Calculated properties

formula, space group, case, theory, remark, result
SiO2 (silica), #92, "α-cristobalite, uniaxial tension along [001], other stresses relaxed", r²SCAN, past the first instability in r2SCAN, transverse strain along [100] at 16.2% tensile strain 1.9 %; transverse strain along [100] at 17.5% tensile strain 1.4 %; transverse strain along [100] at 20% tensile strain 0.5 %; transverse strain along [100] at 22.5% tensile strain -0.4 %; transverse strain along [100] at 25% tensile strain -1.2 %; transverse strain along [100] at 27.5% tensile strain -2.0 %
gaseous Ge(dmae)2, -, name: bis(2-dimethylaminoethoxo)germanium, ωB97M-V//ωB97X-D3(BJ), -, Ge 4p AO contribution to the ionized MO (vertical ionization) 23 %; Ge 4s AO contribution to the ionized MO (vertical ionization) 23 %; O 2p AO contribution to the ionized MO (vertical ionization) 20 %; N 2p AO contribution to the ionized MO (vertical ionization) 18 %; H 1s AO contribution to the ionized MO (vertical ionization) 6 %; C 2p AO contribution to the ionized MO (vertical ionization) 6 %
H2O + GeF2(OH)(GeH3) reaction yielding GeH4 + GeF2(OH)2 in water, -, "in pure water, 1 M undissociated molecules, continuum solvation only", ωB97M-V/SMD//B3LYP-D4, checked against only a few measurements, ΔrG(25 °C) 14.6 kJ/mol; electronic energy difference ΔEel (products minus reactants) 30.4 kJ/mol
the aqueous cleavage of the Si-O bond of SiH(SiH3)2-OH (a cluster model of silicon) by acid hydrolysis with H3O⁺, -, "3 further explicit waters, etchant at 1 mol/L, associative path", ωB97M-V/SMD//B3LYP-D4, "this method missed its lab check; the change with temperature is unreliable; probably too high, as the hydronium must stay beside the bond", activation free energy at 80 °C (largest rise from the reactants or any earlier minimum) 63.8 kJ/mol; log10 of the Eyring rate constant per bond (s⁻¹) at 80 °C and 1 M etchant 3.4; activation free energy at 160 °C (largest rise from the reactants or any earlier minimum) 78.5 kJ/mol; log10 of the Eyring rate constant per bond (s⁻¹) at 160 °C and 1 M etchant 3.5
"hydroxylated m-HfO2(-111) surface (OH coverage: 2.3 nm⁻² terminal, 2.3 nm⁻² bridging)", -, "gain peak (mostly the Si-H stretch of SiH bonded to Hf and two O) in the infrared difference spectrum (after less before, reacting groups only, field normal to the surface, 20 cm-1 line width) of the step O-H* + SiH3(NSi2H6) → O-SiH3* + disilazane, lateral cell size 1.3 nm²", r2SCAN+rVV10, not checked against measurements; the product may have lower forms, increase in infrared intensity per cell (equivalent single line of the same height) 53 km/mol
AlMo3, #223, "B at a vacancy trap on the Mo sublattice, B with 11 Mo and 1 Al neighbors, one Al leaving its site to form the antisite Al_Mo", r²SCAN, -, smallest ħω of the three localized B modes in a rigid host lattice 25 meV; second-lowest of the three local vibrational mode energies of B (host atoms fixed) 29 meV; highest B vibrational frequency ħω in the rigid-lattice approximation 29 meV
"W(110), with half a layer of O in threefold hollows (2×1)", -, "Cl atom (bonded to 3 W of the surface) of the adsorbed product of the step MoO2Cl2 → MoO2Cl* + Cl*, coverage 0.88 per nm²", r2SCAN ΔSCF on r2SCAN+rVV10 geometries, "its lab check passed, but had no case like this; the product may have lower forms", "Cl 2p3/2 BE (vs. EF, one-point calibration to experiment) 199.17 eV"
SiH3F adsorbed on Ni/Si-terminated NiSi(010) (axes b < a < c), -, -, detailed balance with unit sticking on r2SCAN+rVV10//rev-vdW-DF2, the same calculation in rev-vdW-DF2 missed its lab check on binding energies, log10 of the rate constant for desorption in s⁻¹ at 200 °C 5.1; log10 of the rate constant for desorption in s⁻¹ at 300 °C 7.1; log10 of the rate constant for desorption in s⁻¹ at 400 °C 8.5
HfZrO4 (HZO), #7, "nitrogen–tungsten defect pair (NO–WHf), polar orthorhombic phase, Hf and Zr in alternate (001) planes, charge 0, at a 3-fold site of O, C1 symmetry, local vibrational mode: the only one, mainly a stretch of W-N", PBEsol at r2SCAN's lattice, "its lab check passed, but had no case like this", harmonic vibrational wavenumber 936 cm-1
"(2×2)-O/Ru(0001) (0.25 ML, hcp hollow)", -, "C atom (bonded to 2 H, N and C; C-N 1.49 Å, C-C 1.52 Å; one of 2 alike) of intact adsorbed SiH2(NEt2)2, adsorption density 0.57 nm⁻²", r2SCAN ΔSCF on r2SCAN+rVV10 geometries, "not checked against measurements; partly dissociated, with a bond stretched by over 18%; at best metastable, as a reacted form is lower; a bond of the surface opens", "core-level C 1s binding-energy shift (relative to C bonded to 2 H, N and C in gaseous SiH2(NEt2)2, after adding the adsorbate-free surface's work function) -0.14 eV; initial-state part of the C 1s shift (relative to C bonded to 2 H, N and C in gaseous SiH2(NEt2)2, after adding the adsorbate-free surface's work function) 1.78 eV; final-state (screening) part of the C 1s shift (relative to C bonded to 2 H, N and C in gaseous SiH2(NEt2)2, after adding the adsorbate-free surface's work function) -1.92 eV"
the aqueous oxidation of the Ge-Si bond of GeH2(SiH3)-SiH3 (a cluster model of SiGe) by H2O2 with HCl, -, "3 further explicit waters, etchant at 1 mol/L, its parts already together, one-step oxidation", r2SCAN-D4/SMD//B3LYP-D4, this method missed its lab check; another saddle is lower in this method; ωB97M-V's barriers for Ge and SiGe are far above those from measured etch rates, activation free energy at 25 °C (largest rise from the reactants or any earlier minimum) 99.5 kJ/mol; common logarithm of the transition-state theory (TST) rate per bond per second with 1 molar pre-associated etchant at 25 °C -4.6
a-InGaZnO (In:Ga:Zn = 5:1:6), -, "O atom (bonded to 1 In and 2 Zn; to 2 In and 2 Zn without the defect; 3.30 Å from the defect) at an O vacancy (charge 0; the missing O was bonded to 2 In and 2 Zn; nearest metals In at 1.7 Å, Zn at 1.7 Å, In at 2.4 Å, Zn at 2.7 Å and Zn at 3.1 Å)", LAK on r2SCAN geometries, such values missed their lab check; a learned potential made the glass, ¹⁷O quadrupole coupling C_Q (eQV_zz/h) 0.97 MHz
dissociation of Al(CH3CH(CH2)CH3)3* into Al(CH3CH(CH2)CH3)2* and CH3CH(CH2)CH3* on Al-terminated Ni2Al3(10-11), -, -, harmonic transition-state theory on RPBE//rev-vdW-DF2, "the reactant is unbound in this method, so this means little", base-10 logarithm of the forward reaction rate constant in s⁻¹ at 200 °C 12.7; base-10 logarithm of the forward reaction rate constant in s⁻¹ at 300 °C 12.7; base-10 logarithm of the forward reaction rate constant in s⁻¹ at 400 °C 12.7
MoO2(acac)2 adsorbed on Mo(321), -, acac: acetylacetonate, RPBE//rev-vdW-DF2, "the same calculation in rev-vdW-DF2 missed its lab check on binding energies; some starts fell apart, so it may be short-lived", adsorption free energy in the harmonic approximation at 200 °C and 10 Pa -1.92 eV; adsorption free energy in the harmonic approximation at 300 °C and 10 Pa -1.55 eV; adsorption free energy in the harmonic approximation at 400 °C and 10 Pa -1.19 eV
LiF(100) surface, -, "ligand transfer F* + SiBr4 → Br* + SiFBr3, which hands Br to a top Li atom (originally bonded to 5 F), lateral cell area of 1.18 nm²", transition-state theory on r2SCAN+rVV10, this method missed its lab check on barriers; the saddle may be that of another motion, "log10 of the rate per empty site in s⁻¹ for gas-phase reactant at 1 Torr crossing the barrier at 150 °C -5.9; log10 of the rate per empty site in s⁻¹ for gas-phase reactant at 1 Torr crossing the barrier at 250 °C -4.6; log10 of the rate per empty site in s⁻¹ for gas-phase reactant at 1 Torr crossing the barrier at 350 °C -3.8; log10 of the unimolecular rate constant in s⁻¹ at 150 °C, adsorbed state to transition state 1.3; log10 of the unimolecular rate constant in s⁻¹ at 250 °C, adsorbed state to transition state 3.4; log10 of the unimolecular rate constant in s⁻¹ at 350 °C, adsorbed state to transition state 4.8"
"Al,Cl-codoped polar orthorhombic ZrO2 (Pca2₁) with Al on 3.12% of cation sites and Cl on 1.56% of anion sites", -, "cell relaxed to zero stress, single Zr31AlO63Cl SQS, all units switched together through Pbcm, oxygen penetrating the cation planes", r2SCAN+rVV10, this method missed its lab check; real films switch at far lower fields, "intrinsic Ec from the steepest slope of the path (forward) 13.4 MV/cm; Ec,int from the path's maximum slope, backward direction 13.4 MV/cm"
a-InGaZnO (In:Ga:Zn = 1:1:4), -, "Ga atom (neighbours O at 1.85, 1.87 and 1.89 Å; nearest metal Zn at 2.87 Å; 1.76 Å from the defect) with the most spin in its sphere at an O vacancy with one H 2.5 Å away (charge 0; as H on metal; the missing O was bonded to 1 In, 1 Ga and 2 Zn; the metals nearest to the vacant site are Ga at 1.8 Å, Zn at 2.1 Å, In at 2.4 Å, Zn at 2.5 Å and Ga at 3.3 Å)", LAK on r2SCAN geometries, not checked against measurements; a learned potential made the glass; the isotropic part lacks core polarization; this form is never the stable one in HSE06, A_iso(⁶⁹Ga) 1797 MHz; smallest-magnitude principal value of the ⁶⁹Ga hyperfine tensor 1723 MHz; ⁶⁹Ga HFC tensor principal value of intermediate magnitude 1724 MHz; largest-magnitude ⁶⁹Ga A-tensor principal component 1945 MHz
Ta-O bond breaking by OH⁻(aq) in Ta2O5 modeled as a TaO(OH)2-OTaO(OH)2 cluster, -, "hydrolysis reaction, 3 additional explicit waters, etchant concentration 1 mol/L", PBE0-D3(BJ)/SMD//B3LYP-D4, "this method missed its lab check; includes the metal's uptake of water; the metal may hold too few waters; forms with a further bridge, which can be much lower, were left out", "ΔG(separated reactants → reactant complex) at 25 °C -111.9 kJ/mol; Gibbs energy of activation Δ‡G from separated reactants (tantalum–oxygen bond cleavage, T = 25 °C) -62.3 kJ/mol; G(product complex) − G(separated reactants) at 25 °C -71.4 kJ/mol"
gaseous In(OH)(Me-amd)2, -, "name: bis(N,N'-dimethylacetamidinato)(hydroxo)indium", G0W0@ωB97X-D3(BJ)//ωB97X-D3(BJ), not checked against measurements, "electron binding energy of occupied level 14, numbered downward from the highest with degenerate levels taken together 16.1 eV; electron binding energy of occupied level 15, numbered downward from the highest with degenerate levels taken together 16.2 eV; electron binding energy of occupied level 16, numbered downward from the highest with degenerate levels taken together 17.2 eV; electron binding energy of occupied level 17, numbered downward from the highest with degenerate levels taken together 21.0 eV; electron binding energy of occupied level 18, numbered downward from the highest with degenerate levels taken together 22.5 eV; electron binding energy of occupied level 19, numbered downward from the highest with degenerate levels taken together 23.0 eV"
Ge(111) surface with each topmost Ge atom bonded to one H atom, -, "etch step (*Ge)2Ge(OH)2 + H2O(g) + NH3(g) → (*Ge)Ge(OH)3 + *GeH + NH3(g) (H2O breaking the Ge-Ge back bond, with NH3 as the proton's relay; once the site has reacted with 1 H2O), periodic slab with a lateral area of 1.25 nm²", r2SCAN+rVV10, this method missed its lab check on barriers; a higher saddle may lie on the way; the saddle covers only a later part of the step, energy barrier from the adsorbed reactants to the transition state 1.90 eV; ΔE‡ measured from the separated reactants 0.91 eV
gas-phase dissociative ionization e⁻ + CrO2(OH)(OtBu) → CrO2(OtBu) + OH⁺ + 2 e⁻, -, -, B2GP-PLYP-D3(BJ)//ωB97X-D3(BJ), not checked against measurements; the double hybrid and the other functionals disagree; spin-contaminated, 0 K thermochemical limit for the reaction 19.03 eV
"initially bare TiN(100), after adding 8.4 Cl per nm²", -, "one impact of a neutral 50 eV Ar atom, normal incidence, aimed 0.1 Å from the highest atom (Cl), path passing 0.10 Å from Cl 2.2 Å above the top and 0.10 Å from Ti at the top, slab at 0 K, depth below the host's highest atom (negative above)", r2SCAN molecular dynamics, "one trajectory, not a mean", depth of the projectile at t = 0.8 fs -5.87 Å; depth of the projectile at t = 5 fs -5.22 Å; depth of the projectile at t = 9.2 fs -4.57 Å; depth of the projectile at t = 13.5 fs -3.93 Å; depth of the projectile at t = 18.7 fs -3.30 Å; depth of the projectile at t = 20 fs -3.21 Å
"hydroxylated α-Al2O3(0001), with 15.3 bridging OH per nm²", -, "surface O atom (bonded to 2 Al, and to Al of the adsorbate; accepting an H bond from O; level with the adsorbate-free surface's top heavy atom) beside the adsorbed product of the step O-AlMe2* + O → O-AlMe(CH2)* + OH (earlier: AlMe3 monomer binds at O-H and loses Me as CH4), coverage 0.73 per nm²", PBEsol ΔSCF on r2SCAN+rVV10 geometries, "its lab check passed, but had no case like this; the product may have lower forms", "O 1s BE (vs. E_vac of the adsorbate-free surface, one-point calibration to experiment) 534.20 eV; ΔEB(O 1s) relative to the substrate line -0.15 eV"
B/La co-substituted wurtzite AlN with cation-site fractions of 4.17% B and 4.17% La, -, "stress-free, single Al44B2La2N48 special quasirandom structure, lowest-barrier path found without constraints for polarization reversal in 48 formula units", HSE06 on r2SCAN+rVV10 geometries, -, calculated electronic band gap (at the transition state) 4.36 eV